formula & system & method & remark & infrared band strength per cell for out-of-plane polarisation [km/mol] \\
\hline
α-cristobalite SiO$_2$(101) with a single-silanol density of 4.9 nm⁻² & band of the bend of OH bonded to Hf and Si (one mode per cell) at the reacting site before the step O-HfBr3* + H2S → O-HfBr2(SH)* + HBr (earlier: HfBr4 binds at O-H and loses Br as HBr), 1.6 nm² cell & rev-vdW-DF2 & not checked against measurements & 82 \\